Computed values

Crystal; Space group; Case; Functional; Remark; Result
tellurium; Cmmm; -; LDA; -; "density of states N(E) averaged over approximately EF ± 0.2 eV 0.546 states/eV per atom; Fermi velocity averaged over the Fermi surface 16.12 10⁵ m/s"
M-yttrium tantalate (010); -; film thickness 11.1 Å; PBE; -; ionization potential (IP) 7.1 eV
Al4TeSeS2; P3m1; Sn substituting for Al (SnAl) (site 3 of 4), 1 out of 16; PBE+rVV10L; doubtful; "net magnetic moment of the simulation cell (spin only) 0.001 μ_B; largest local spin magnetic moment μ_spin 0.000 μ_B"
PbZn3; Pm-3m; -; PBEsol; -; "density ρ 8.898 g cm⁻³; average nearest-neighbor distance 2.986 angstrom; lattice parameter a 4.222 angstrom; mean separation ⟨d⟩ between lead and its 12 closest neighbors 2.986 angstrom; mean separation ⟨d⟩ between zinc and its 12 closest neighbors 2.986 angstrom"
calcium diantimonide (010); P2_1/m; film thickness 10.7 Å; PBEsol; -; workfunction 4.0 eV
RbCsClI (11-20); R3m; film thickness 10.2 Å; vdW-DF-cx; -; EA 1.1 eV
ordered GeS0.5Se0.5; P2_1/m; two-dimensional (2D) nanosheet, 4 monolayers; rVV10; -; EA 3.8 eV
Al2GaP3 (010); Imm2; film thickness 17.4 Å; r2SCAN; doubtful: it includes the strain energy of another functional's geometry; surface energy per unit area 1.1 J m-2
Al2RhOs; Fm-3m; -; PBEsol; -; heat of formation -0.7 eV/atom
tetragonal FeTe; P4/nmm; sheet, 3 layers; LDA; -; net magnetization 1.0 μB/atom
ordered Ta0.5Nb0.5C; P4/mmm; neutral Nb vacancy (VNb), 32-atom supercell, referenced to the pure elements; PBEsol; -; ΔEf 4.9 eV
NaSb; P21/c; (001) surface, 16.4 Å film; PW91; doubtful: it includes the strain energy of another functional's geometry; surface energy per unit area 0.2 J m-2
Pd3Pt2 (001); Immm; film thickness 13.9 Å; PBEsol; -; density of states N(E) averaged over approximately EF ± 0.2 eV 1.959 states/eV per atom
Hf2P2S (11-20); P-3m1; film thickness 3.8 Å; PBEsol; -; calculated bandgap 0.0 eV
Ni2CoSi6 (100); Immm; film thickness 5.7 Å; r2SCAN; -; surface energy per unit area 1.7 J m-2
Al3PAs2; I-4m2; neutral Al antisite on the As site (AlAs), 30-atom supercell, referenced to the pure elements; MS2; doubtful: it includes the strain energy of another functional's geometry; ΔEf 4.0 eV
NiIrTi2Si2; Pmn2_1; -; MACE-MPA-0 (machine-learned potential); -; heat of formation -0.9 eV/atom
SnTiHf2O8; Immm; -; SevenNet-0+D3(BJ) (machine-learned potential); -; "polycrystalline shear modulus in the Voigt-Reuss-Hill approximation 87.86 GPa; aggregate Young's modulus Y (VRH) 229.8 GPa; maximum zone-centre vibrational frequency of the computational cell 747.3 cm^-1; ΔH_mix relative to HfTiO4 (Cmmm) and HfSnO4 (Cmmm) 11.43 meV/atom; isotropic Poisson ratio (VRH) 0.308; polycrystalline longitudinal elastic wave velocity vl 6.494 km/s"
Zr3Cd; Pm-3m; (111) surface, 7.6 Å film; PBEsol; -; surface energy per unit area 1.8 J m-2
V2CO2; I-4m2; two-dimensional (2D) nanosheet, 2 monolayers; LDA; -; workfunction 5.8 eV
MoW2S5Se; Cm; two-dimensional (2D) nanosheet, 1 monolayer; rev-vdW-DF2; doubtful; EA 4.1 eV
lithium niobite (LiNbO2); -; (11-20) face, film thickness 4.3 Å; LDA; -; surface energy per unit area 2.7 J m-2
6H-silicon carbide; -; P substituting for C (PC) (site 2 of 3), 1 out of 24; PBE; -; "lattice parameter a 3.118 angstrom; lattice parameter c 15.31 angstrom; ⟨dNN⟩ (dopant site, 4-fold coordination) 2.171 angstrom; ΔV/V (per-atom volumes) 2.444 %"
CsVBr3; P63/mmc; (11-20) surface, 7.5 Å film; PBE; "not the ground state; doubtful: it includes the strain energy of another functional's geometry"; surface energy per unit area 0.1 J m-2
graphite (C); P63/mmc; Li substituting for C (site 1 of 2), 3.57% Li; HSE06; doubtful: the cell's symmetry or starting geometry may have kept it from a lower structure; "net magnetic moment of the simulation cell (spin only) 3 μ_B; largest local spin magnetic moment μ_spin 0.296 μ_B"
rock-salt strontium oxide (001); Fm-3m; film thickness 15.4 Å; PBEsol; -; "average nearest-neighbor distance 2.512 angstrom; separation of the film's two opposite outermost atomic planes 12.78 angstrom; shortest interatomic distance d_min 2.474 angstrom"
MoSnS4; Cm; two-dimensional (2D) nanosheet, 1 monolayer; r2SCAN; -; density of states N(E) averaged over approximately EF ± 0.2 eV 0.343 states/eV per atom
ZnPt; -; (001) film, about 7 Å thick, with Hg for the outermost Pt; r2SCAN; doubtful; density of states N(E) averaged over approximately EF ± 0.2 eV 0.439 states/eV per atom
Sn2WHfSi4O16; P-4m2; -; PBEsol; -; density of states N(E) averaged over approximately EF ± 0.4 eV 0.212 states/eV per atom
Mo2WNbO8; P1; -; r2SCAN+rVV10; doubtful: it includes the strain energy of another functional's geometry; heat of formation -2.2 eV/atom
AuLi2P (0001); P6_3/mmc; film thickness 7.8 Å; r2SCAN+SOC; -; density of states N(E) averaged over approximately EF ± 0.2 eV 0.085 states/eV per atom
shandite-type Pb2Rh3Se2; -; neutral Rh antisite on the Pb site (RhPb) (6-fold site), 28-atom supercell, referenced to the pure elements; r2SCAN; -; ΔEf 2.2 eV